Calculated properties

According to r²SCAN on r²SCAN+rVV10 geometries, an O atom (in C9H24HfN3O3; bonded to H and O) of the adsorbed product of the step O-Hf(NEtMe)3* + O3 → O-Hf(NEtMe)2(NMeCHMe-OOOH)* (earlier: Hf(NEtMe)4 binds at O-H and loses NEtMe as HNEtMe) on hydroxylated α-cristobalite SiO2(101) (single silanols, 4.9 OH/nm²) (surface coverage 0.61 nm⁻²) (remark: the product may have lower forms; less sure, as electrons probably drifted into a level that the hole pulls down) has a Bader charge of O (with the core hole, counting its charge) of -0.45 e and an adsorbate's gain of Bader electrons with the core hole (which overstates the charge transfer) of 0.09.